Simulation summary

Q: What does DFT (PBEsol) give for a neutral Al vacancy in CuAl2O4 (Fd-3m) (28-atom cell)?
A: The mean radial shift ⟨Δr⟩ of the defect's first neighbours (negative if inward) is 0.184 Å and the greatest distance moved by any host atom is 0.209 Å.

Q: What does DFT (r2SCAN) give for a neutral vacant N site (next to 6 Sc) in Sc₅YN₆ (C2/m, monoclinic) (36-atom host supercell)?
A: The mean radial shift ⟨Δr⟩ of the defect's first neighbours (negative if inward) is 0.089 Å and the greatest distance moved by any host atom is 0.106 Å.

Q: What does DFT (PBEsol) give for a neutral O vacancy (3-fold site) in Hf3TiO8 (I-42m) (24-atom cell)?
A: The mean radial shift ⟨Δr⟩ of the defect's first neighbours (negative if inward) is -0.020 Å and the greatest distance moved by any host atom is 0.230 Å.

Task: estimate the rVV10 result for a neutral Bi vacancy in tetragonal BiOBr (P4/nmm) (24-atom cell).
Answer: mean radial shift ⟨Δr⟩ of the defect's first neighbours (negative if inward) 0.233 Å and greatest distance moved by any host atom 0.234 Å

Task: estimate the DFT (PBE) result for a neutral vacant Ta site in WTaSi₄ (C2/m, monoclinic) (36-atom host supercell).
Answer: mean radial shift ⟨Δr⟩ of the defect's first neighbours (negative if inward) -0.064 Å and greatest distance moved by any host atom 0.108 Å

Q: What does PBE+D3(BJ) give for a neutral Se vacancy in TaWS3Se (P3m1) (24-atom cell)?
A: The mean radial shift ⟨Δr⟩ of the defect's first neighbours (negative if inward) is -0.059 Å and the greatest distance moved by any host atom is 0.072 Å.

Task: estimate the DFT (PBE) result for a neutral vacant Ni site in nickeline (NiAs) (32-atom host supercell).
Answer: mean radial shift ⟨Δr⟩ of the defect's first neighbours (negative if inward) -0.040 Å and greatest distance moved by any host atom 0.121 Å

Task: estimate the PBE+D3(BJ) result for a neutral vacant S site (site 3 of 5) in Mo₃WS₅Se₃ (Pm, monoclinic) (24-atom host supercell).
Answer: mean radial shift ⟨Δr⟩ of the defect's first neighbours (negative if inward) -0.026 Å and greatest distance moved by any host atom 0.071 Å

Task: estimate the DFT (PBE) result for a neutral vacant Nb site (6-fold site) in Nb₂Ta₂C₃ (R3m, rhombohedral) (28-atom host supercell).
Answer: mean radial shift ⟨Δr⟩ of the defect's first neighbours (negative if inward) 0.035 Å and greatest distance moved by any host atom 0.087 Å

Q: What does DFT (PBEsol) give for a neutral C-on-Si antisite in ZrSiC2 (R3m) (28-atom cell)?
A: The mean radial shift ⟨Δr⟩ of the defect's first neighbours (negative if inward) is -0.268 Å and the greatest distance moved by any host atom is 0.274 Å.

Task: estimate the DFT (PBEsol) result for a neutral vacant O site (site 2 of 2) in WO₃ (P4/mmm, tetragonal) (32-atom supercell at +2% (001) epitaxial strain).
Answer: mean radial shift ⟨Δr⟩ of the defect's first neighbours (negative if inward) 0.127 Å and greatest distance moved by any host atom 0.235 Å

Q: What does r²SCAN+D3(BJ) give for a neutral vacant Mo site (site 1 of 2) in β-MoTe₂ (24-atom host supercell)?
A: The mean radial shift ⟨Δr⟩ of the defect's first neighbours (negative if inward) is 0.060 Å and the greatest distance moved by any host atom is 0.795 Å.

Q: What does DFT (r2SCAN) give for a neutral vacant Si site (site 1 of 2) in YSi₂TaO₈ (I4̄, tetragonal) (24-atom host supercell)?
A: The mean radial shift ⟨Δr⟩ of the defect's first neighbours (negative if inward) is 0.217 Å and the greatest distance moved by any host atom is 0.248 Å.

Q: What does DFT (PBEsol) give for a neutral Pd antisite on the Si site (site 2 of 2) in Pd₂Si (P31m, trigonal) (27-atom host supercell)?
A: The mean radial shift ⟨Δr⟩ of the defect's first neighbours (negative if inward) is 0.115 Å and the greatest distance moved by any host atom is 0.279 Å.

Q: What does DFT (PBE) give for a neutral vacant S site in Ga₂Cu₂SSe₃ (C2, monoclinic) (32-atom host supercell)?
A: The mean radial shift ⟨Δr⟩ of the defect's first neighbours (negative if inward) is 0.143 Å and the greatest distance moved by any host atom is 0.755 Å.

Task: estimate the r²SCAN+D3(BJ) result for a neutral vacant Hf site in NbHfS₄ (P3̄m1, trigonal) (24-atom host supercell).
Answer: mean radial shift ⟨Δr⟩ of the defect's first neighbours (negative if inward) 0.029 Å and greatest distance moved by any host atom 0.038 Å

Q: What does DFT (r2SCAN) give for a neutral vacant Se site (site 4 of 4) in ordered Ta₀.₂₅Nb₀.₇₅Se₂ (P2/m, monoclinic) (24-atom host supercell)?
A: The mean radial shift ⟨Δr⟩ of the defect's first neighbours (negative if inward) is 0.344 Å and the greatest distance moved by any host atom is 0.418 Å.

Task: estimate the DFT (PBEsol) result for a neutral vacant Cd site (site 5 of 6) in Cd₃S₂Se (Cm, monoclinic) (36-atom host supercell).
Answer: mean radial shift ⟨Δr⟩ of the defect's first neighbours (negative if inward) -0.143 Å and greatest distance moved by any host atom 0.293 Å

Task: estimate the DFT (PBE) result for a neutral Nb-on-Al antisite in NbAlN2 (P-3m1) (under +2.4% of biaxial strain in the (0001) plane (on the ordered crystal's own axes), 36-atom cell).
Answer: mean radial shift ⟨Δr⟩ of the defect's first neighbours (negative if inward) 0.051 Å and greatest distance moved by any host atom 0.052 Å

Q: What does r²SCAN+D3(BJ) give for a neutral Te antisite on the Mo site in MoWS₃Te (P3m1, trigonal) (24-atom host supercell)?
A: The mean radial shift ⟨Δr⟩ of the defect's first neighbours (negative if inward) is 0.215 Å and the greatest distance moved by any host atom is 0.285 Å.

Q: What does DFT (r2SCAN) give for a neutral vacant C site (next to 4 Mo and 2 Nb) in MoNbC₂ (Pmm2, orthorhombic) (32-atom host supercell)?
A: The mean radial shift ⟨Δr⟩ of the defect's first neighbours (negative if inward) is 0.050 Å and the greatest distance moved by any host atom is 0.053 Å.

Task: estimate the DFT (PBE) result for a neutral Al antisite on the In site in Al₂GaInN₄ (P4̄2m, tetragonal) (32-atom host supercell).
Answer: mean radial shift ⟨Δr⟩ of the defect's first neighbours (negative if inward) -0.201 Å and greatest distance moved by any host atom 0.201 Å

Task: estimate the DFT (r2SCAN) result for a neutral vacant Pt site in L1₁-ordered CuPt (32-atom host supercell).
Answer: mean radial shift ⟨Δr⟩ of the defect's first neighbours (negative if inward) -0.052 Å and greatest distance moved by any host atom 0.060 Å

Q: What does DFT (PBEsol) give for a neutral Lu antisite on the Ni site in Ni₂LuSi₂ (I4/mmm, tetragonal) (25-atom supercell at -1% (001) epitaxial strain)?
A: The mean radial shift ⟨Δr⟩ of the defect's first neighbours (negative if inward) is 0.261 Å and the greatest distance moved by any host atom is 0.269 Å.